At the r²SCAN ΔSCF level, an In atom (neighbours O at 2.05, 2.15, 2.21 and 2.50 Å; H at 1.78 Å; nearest metal Zn at 3.31 Å; 1.78 Å from the defect) at an O vacancy holding one H (charge +1; as H on metal; the missing O was bonded to 2 In and 1 Ga; nearest metals In at 2.0 Å, In at 2.4 Å, Ga at 2.4 Å, Ga at 3.2 Å and Zn at 3.5 Å) in non-crystalline In–Ga–Zn oxide with [In]:[Ga]:[Zn] = 3:1:2 (remark: not checked against measurements; a learned potential made the glass; without the cell's charged background, about 0.2 eV higher per unit of positive charge) shows an In 3d chemical shift in binding energy, referenced to the average of all In sites in the defect-free film of 0.15 eV.
According to PBE0-D3(BJ)/SMD//B3LYP-D4, the aqueous cleavage of the In-O bond of In(OH)2(H2O)-OGa(OH)2(H2O) (a cluster model of an oxide of In, Ga, Zn or Sn, such as IGZO or ITO) by oxalic acid (3 further explicit waters, etchant at 1 mol/L, a path on which the metal first binds the new group) (remark: this method missed its lab check; the change with temperature is unreliable; the metal has fewer neighbors than in many solids, so may react far more easily than its film; the metal may hold too few waters; ωB97M-V's barriers on metals are below measured ones; forms with a further bridge, which can be much lower, were left out) has a lg(k/s⁻¹) per bond from Eyring theory at 80 °C and c(etchant) = 1 mol/L of 3.2.
According to r²SCAN on r²SCAN+rVV10 geometries, a C atom (in C10H26HfN3; bonded to 3 H and C; one of 5 alike) of the adsorbed product of the step O-Hf(NEt2)3* → O-Hf(NHEt)(NEt2)2* + CH2=CH2 (earlier: Hf(NEt2)4 binds at O-H and loses NEt2 as HNEt2) on low-cristobalite SiO2 (101) facet terminated by single silanols at 4.9/nm² (coverage 0.61 per nm²) (remark: the product may have lower forms) has a net Bader charge of the carbon atom in the ground state of -0.03 e, a Bader charge of C with the core hole (hole charge included) of -1.14 e, an increase in the adsorbate's Bader electron population with the core hole (an overestimate of the charge transfer) of 0.07 and a difference between the highest and lowest initial-state C 1s shifts of like atoms of 0.43 eV.
At the PBEsol on r²SCAN geometries level, an extra Ti atom in amorphous W2C (relaxed from the largest voids, mean over sites) (remark: the same calculation in r2SCAN missed its lab check; a learned potential made the glass; the glass settled further at some sites; other atoms move most in some hops; some hops end in hardly any well; single hops understate the barrier to diffusion) shows a lowest barrier for a single hop of 3.23 eV and a solution energy at the easiest hop's saddle against bulk Ti of 2.25 eV.
At the DFT-LDA level, rutile TiO2 with 2 Ga for Ti and 1 O vacancy in 8 formula units (lowest arrangement found, (101) film clamped to the lattice of RuO2, space group P1, the ideal rutile cell's axes, single domain at 0 K and fixed strain) (remark: the same calculation in r2SCAN+rVV10 missed its lab check; for one orientation of the dopants; undoped rutile TiO2 comes out much too soft) shows an effective dielectric constant perpendicular to the film plane over a ±1 MV/cm field range of 74.8, an out-of-plane polarization change ΔP⊥ under a field of 1 MV/cm applied in the stiffer sense of 6.19 μC/cm² and a stored energy density U (E = 1 MV/cm, out of plane, stiffer polarity) of 3.03 J/cm³.
At the GGA-PBEsol level, (Al, Ce)-codoped Pbcn HfO2 with 12.5% Al and 6.25% Ce on the cation sublattice and 3.12% compensating vacancies on the O sublattice (stress-free, one quasi-random Hf26Al4Ce2O62 cell) (remark: not checked against measurements) shows a shortest edge length of the pseudo-cubic unit cell of 4.913 Å, an intermediate axis length of the pseudocubic unit cell of 5.166 Å and a longest pseudocubic axis of 5.584 Å.
According to RPBE, the (22-1)/(001)[1-10] asymmetric tilt CSL boundary (Σ = 3) in B1-phase TiC (remark: not checked against measurements) has a σGB (grain boundary energy) of 1.965 J/m².
At the PBEsol + transition-state theory with r²SCAN vibrations level, atomic Si(ads) on the Si/Ta-terminated (110) plane of CuAl2-type Ta2Si (ideal cut, lowest-energy termination) (remark: the same calculation in r2SCAN missed its lab check on pure metals' adatoms; this ideal face wouldn't be stable in equilibrium) shows a log10 of the defect diffusion coefficient along [001] in cm²/s at 300 °C of -12.2.
At the r²SCAN+rVV10 level, a gain peak (mostly the Si-H stretch of SiH bonded to three Si) in the infrared difference spectrum (after less before, reacting groups only, field normal to the surface, 20 cm-1 line width) of the step Si-H* + Hf(NEtMe)4 → Si-Hf(NEtMe)3* + HNEtMe on 2×1-reconstructed (100) face of silicon with one hydrogen atom chemisorbed on every dimer atom (1.2 nm² cell) (remark: the product may have lower forms) shows a band position (harmonic approximation) of 2133 cm-1.
According to transition-state theory with Eckart tunneling on ωB97M-V//ωB97X-D3(BJ), gas-phase abstraction from Ga(C2H5)3 by atomic hydrogen to form Ga(CH3CH)(C2H5)2 and H2 has a base-10 logarithm of the high-pressure-limit probability of reaction per collision at 100 °C of -4.4, a base-10 logarithm of the high-pressure-limit probability of reaction per collision at 200 °C of -3.9, a base-10 logarithm of the high-pressure-limit probability of reaction per collision at 300 °C of -3.5 and a base-10 logarithm of the high-pressure-limit probability of reaction per collision at 400 °C of -3.2.
At the rev-vdW-DF2 level, the reaction MoCp2* → Mo(cyclo[CCHCHCHCH])(Cp)* + H* on Mo(110) (remark: this method puts whole depositions too far uphill) shows a ΔEr (each adsorbed species calculated separately) of -0.60 eV.
At the r²SCAN-D4//PBE0-D3(BJ) level, the gas-phase reaction Al(NMe2) → Al + NMe2 (remark: not checked against measurements) shows a bond dissociation energy at 298 K (as an enthalpy) of 347.4 kJ mol⁻¹.
At the LAK ΔSCF on r²SCAN geometries level, an O atom (neighbours Ga at 1.81 Å (which has 4 O), Zn at 1.93 Å (4 O), Zn at 1.95 Å (4 O); 3.37 Å from the defect) at an O vacancy holding one H (charge -1; as H on metal; the missing O was bonded to 2 Ga and 1 Zn; nearest metals Zn at 1.6 Å, Ga at 1.8 Å, Zn at 3.0 Å, Ga at 3.2 Å and Zn at 3.3 Å) in amorphous Ga-Zn oxide (Ga:Zn = 1:2) (remark: not checked against measurements; a learned potential made the glass; metals trap two of the electrons, and in HSE06 such forms are almost never as stable as charge +1; without the cell's charged background, about 0.2 eV higher per unit of positive charge) shows an O 1s chemical shift in binding energy, referenced to the average of all O sites in the defect-free film of 0.23 eV.
According to r²SCAN+rVV10, single Re adatom on a free-standing pristine 1T-HfSe2 monolayer (at the transition state for passing through) has a deformation energy of the sheet of 3.95 eV.
According to r²SCAN-D4//ωB97X-D3(BJ), the gas-phase dissociative ionization e⁻ + CH2C≡CH → CH2C + CH⁺ + 2 e⁻ (parent molecule: propargyl radical) (remark: not checked against measurements) has a thermochemical threshold at 0 K of 18.19 eV.
At the ωB97X-D3(BJ) level, gaseous TiCpMe⁺ (doublet, cation of: (cyclopentadienyl)(methyl)titanium) shows a zero-point energy of 3.222 eV.
At the r²SCAN+rVV10//rev-vdW-DF2 level, CF3C(O)CC(CF)O adsorbed on θ-CuAl2(001) with Al termination (remark: the same calculation in rev-vdW-DF2 missed its lab check; the surface itself rearranges; some starts fell apart, so it may be short-lived) shows a formation energy relative to H2O(g), CH4(g), HF(g) and H2(g) of 8.18 eV.
According to r²SCAN+rVV10, monoclinic (P21/c) HfO2 with Ba on 3.12% of the cation sites and compensating vacancies on 1.56% of the O sites (clamped to the polar phase's (001) plane at +1% biaxial strain, in its own lowest orientation, one quasi-random Hf31BaO63 cell) has an ECN of Ba of 5.8, a mean Ba bond length of 2.553 Å, an ECN of Hf of 6.6, a mean Hf bond length of 2.131 Å, an ECN of O of 3.4 and a mean O bond length of 2.133 Å.
According to harmonic transition-state theory on RPBE//rev-vdW-DF2, CH3F* dissociation to CH3* + F* on the CoSi(100) surface exposing both Co and Si has a log10(k1/s⁻¹), forward step, T = 200 °C of 0.9, a log10(k1/s⁻¹), forward step, T = 300 °C of 2.7, a log10(k1/s⁻¹), forward step, T = 400 °C of 4.0, a log10 of the backward rate constant in site⁻¹ s⁻¹ at 300 °C and unit coverages of -10.6 and a log10 of the reactive uptake coefficient per gas-surface collision at T = 300 °C of -13.0.
At the HSE06 on r²SCAN geometries level, a Zn atom (bonded to 4 O; 3.26 Å from the defect) at an O vacancy (charge 0; the missing O was bonded to 1 In and 2 Ga; nearest metals In at 1.5 Å, Ga at 1.7 Å, Ga at 2.8 Å, Zn at 3.2 Å and Zn at 3.3 Å) in non-crystalline In–Ga–Zn oxide with [In]:[Ga]:[Zn] = 2:1:1 (remark: such values missed their lab check; a learned potential made the glass) shows a nuclear quadrupole coupling constant C_Q of ⁶⁷Zn of -32.5 MHz.
According to transition-state theory on r²SCAN+rVV10, a single Cu adatom on the Cu_0.75Ga_0.25 surface alloy on Cu(100) (alloyed in the top layer only) (remark: not checked against measurements; the added element's arrangement is assumed) has a single-path hopping rate in the most favorable direction at 25 °C of 250 s⁻¹, a single-path hopping rate in the most favorable direction at 100 °C of 27000 s⁻¹, a single-path hopping rate in the most favorable direction at 250 °C of 5.8e+06 s⁻¹ and a single-path hopping rate in the most favorable direction at 400 °C of 1.1e+08 s⁻¹.
At the DD-r²SCAN level, Al on Ga's site in wurtzite GaN [P63mc] (in its lowest form at each charge) (remark: not checked against measurements) shows a lowest principal elastic dipole moment at charge 0 (positive sign: defect expands the lattice) of -2.7 eV, an intermediate principal elastic dipole component, charge 0 (sign convention: positive = expansive) of -2.4 eV and a largest eigenvalue of the defect force-dipole tensor at charge 0 (positive when the defect expands the lattice) of -2.4 eV.
According to DFT-LDA, wurtzite-type GaN with yttrium substituted on 8.33% of the cation sites ((0001) film at 0% biaxial strain, one quasi-random Ga44Y4N48 cell, single domain) (remark: not checked against measurements) has an elastic stiffness constant C11 of 324 GPa, an elastic stiffness constant C12 of 139 GPa, an elastic stiffness constant C13 of 113 GPa, an elastic stiffness constant C33 of 334 GPa and an elastic stiffness constant C44 of 85 GPa.
According to DFT-LDA, wurtzite AlN with La on 16.7% of the cation sites, with the dopants filling whole columns along c (stress-free, Al40La8N48 cell, single domain) (remark: not checked against measurements) has a piezoelectric stress coefficient e33 of 1.05 C/m2, a piezoelectric stress coefficient e31 of -0.56 C/m2, a piezoelectric stress coefficient e15 of -0.60 C/m2 and a piezoelectric stress constant e31,f of a clamped thin film of -0.85 C/m2.
At the HSE06 on r²SCAN+rVV10 geometries level, polar orthorhombic (Pca21) ZrO2 with Sc on 6.25% of the cation sites and compensating vacancies on 1.56% of the O sites ((001) film at 0% biaxial strain, one quasi-random Zr30Sc2O63 cell, uniform polarization reversal with oxygen crossing the cation planes, through Pbcm) shows a calculated E_gap (at the transition state) of 4.8 eV.
At the B3LYP-D4/C-PCM level, the fourth transition state in the aqueous cleavage of the Si-O bond of Si(OH)3-OSi(OH)3 (a cluster model of SiO2) by water (helped by NH4⁺) (3 further explicit waters, etchant at 1 mol/L, associative path; at this point: Si-O breaks) shows an interatomic distance r(Si-O) for the bond to the departing group of 2.176 Å and an abs(ν_imag) of 78 cm-1.
At the LDA on PBEsol geometries level, randomly distributed Ti_Si substitutional defects in titanium disilicide [Cmcm] (6.1 per 100 lattice sites, or 9% of the Si sites) shows a g(EF), electronic density of states per atom at the Fermi level of 0.40 states/(eV atom).
At the ωB97M-V//ωB97X-D3(BJ) level, gaseous CF3CH2CHF (remark: not checked against measurements) shows an adiabatic electron affinity of 0.80 eV.
According to rev-vdW-DF2//r²SCAN+rVV10, the reaction NH2* + OctPO3H2 → C8H18O3P* + NH3 (OctPO3H2 = octylphosphonic acid) on amorphous Si3N4 film surface with NH2 and NH site densities of 4.3 and 4.3 nm⁻², respectively (2.33 nm² cell) (remark: not checked against measurements; its edge-sharing tetrahedra may be unusually reactive; one patch of a glass that a learned potential made; the slab has a lower form) has an overall reaction energy, separated reactants to separated products (annealed surface) of -1.35 eV.
At the ωB97M-V without VV10//ωB97X-D3(BJ) level, gaseous Ir(SiH3)(CO)2 (name: dicarbonyl(silyl)iridium) (remark: not checked against measurements) shows an electronic contribution to the mean static polarizability of 14.9 Å3.
According to rev-vdW-DF2, an additional CO on Ir(111) already covered with 3.9 CO/nm² (1.03 nm² cell) has a shortest adsorbate-to-substrate C–Ir bond distance of 1.85 Å and a d(C–O) in the adsorbate of 1.16 Å.
At the r²SCAN-D4//ωB97X-D3(BJ) level, gaseous Cl2O (name: dichlorine monoxide) shows an IE_ad of 10.45 eV.